Calculated properties

Within HSE06, an O vacancy decorated with H and F near the interface of amorphous Al₂O₃ on amorphous InGaZnO₄ (a-Al₂O₃ side of interface 1, d = 2.0 Å) (remark: one site in one model; a lower structure may be missing; not checked against measurements) is found to have a passivation reaction energy (negative if exothermic) exchanging atoms with H2 molecules and F2 molecules (Fermi level at mid-gap of amorphous InGaZnO4) of -5.08 eV and a passivation reaction energy (negative if exothermic) from HF (Fermi level at mid-gap of amorphous InGaZnO4) of -2.18 eV.